Simulation summary

| crystal | space group | method | result |
|---|---|---|---|
| VSb(PO4)2 | P21/m | r2SCAN+U | total magnetic moment per atom 0.00 μ_B/atom |
| HgNO2 | P21/c | r2SCAN+rVV10 | distance to the convex hull 147 meV atom⁻¹; cohesive energy Ec 3.04 eV per atom; density ρ 6.38 g/cm³; formation energy with SOC -0.227 eV per atom |